We ran optB88-vdW on W2Mo2BP (No. 4) (+0.5% [100] uniaxial strain) and found that its electronic density of states near the Fermi level (within about 0.4 eV) is 0.556 states/eV per atom.
We ran TPSS on HfTi5N6 (No. 12) and found that its electronic density of states near the Fermi level (within about 0.4 eV) is 0.396 states/eV per atom.
When AuCoSe2 (No. 38) is calculated with GGA-PBE, the electronic density of states near the Fermi level (within about 0.4 eV) is 0.786 states/eV per atom, the spin polarisation of the electronic states near the Fermi level is -47.54 % and the highest spin magnetic moment among all atomic sites is 2.015 Bohr magnetons.
When Nb2CN (No. 123) is calculated with LDA (remark: doubtful), the electronic density of states near the Fermi level (within about 0.4 eV) is 0.473 states/eV per atom.